monoclinic C22H18Cl4O4 (C2/m, no. 12); r2SCAN+rVV10 shifted to the HSE06 gap; long-wavelength refractive index: 2.52; n(589 nm): 2.31; direct absorption coefficient at 589 nm: 9.0 per μm; ideal PCE at 0.5 μm absorber thickness (direct transitions only): 21.0 %
NaBa4B3N6 (Im-3m), electrons; HSE06 + spin-orbit coupling; S (600 K, doping 1e+18 cm⁻³): -525 μV/K; S (600 K, doping 1e+19 cm⁻³): -334 μV/K; S (600 K, doping 1e+20 cm⁻³): -189 μV/K; S (600 K, doping 1e+21 cm⁻³): -99 μV/K
tetragonal Sr2AuIn8 (P4/mmm, no. 123), 197Au Mössbauer spectroscopy; r2SCAN; nuclear quadrupole splitting of Au: -0.11 mm/s
monoclinic Ba2Pd6AuSb (C2/m, no. 12); r2SCAN; electric field gradient (EFG) V_zz at gold nuclei: -41.6 ×10²¹ V/m²; asymmetry parameter η of the Au EFG tensor: 0.24
FePd2Cu2 (C2/m); r2SCAN + spin-orbit coupling; magnetocrystalline anisotropy constant: 0.018 MJ/m³
triclinic CsPt(SO4)2 (P-1, no. 2), evaluated at temperature T = 300 K; r2SCAN; median lifetime of heat-carrying phonons along the direction of lowest thermal conductivity: 5.8 ps
trigonal platinum(IV) selenide (P-3m1, no. 164), geometry: r2SCAN; evGW0; calculated band-gap energy: 0.87 eV [experiment: PtSe2 (1T, P-3m1): band gap = 0.62 eV (film, bilayer, scanning tunneling spectroscopy)]
Sr2Ir2Cu (Immm), 193Ir Mössbauer spectrum; r2SCAN; nuclear quadrupole splitting of Ir: 1.33 mm/s; electric field gradient (EFG) V_zz at iridium nuclei: 8.59 ×10²¹ V/m²; asymmetry parameter η of the Ir EFG tensor: 0.20